First-principles data

At the HSE06-D3(BJ)//r2SCAN+rVV10 level, the reaction GeCl3* → GeCl2* + Cl* (decomposition of an adsorbed fragment; the group's Cl moves to a surface Ge atom that is two bonds from its site, and its Ge atom bonds to a surface Ge atom that is two bonds from its site) at the two atoms of one dimer (Ge-GeCl3 and Ge-Cl) on otherwise unpassivated Si(001)-(2×1) with Ge in the topmost layer (2.36 nm² cell) (remark: not checked against measurements) shows a reaction energy (to the product, at the best site found) of -0.44 eV. According to r2SCAN+rVV10, a 4-atom niobium cluster supported on bare β-Mo2N(001) (unreacted with the surface) (remark: this method missed its lab check; the slab's magnetism may be an artefact) has an energy of the heaped or upright form less the flat-lying form of 2.43 eV.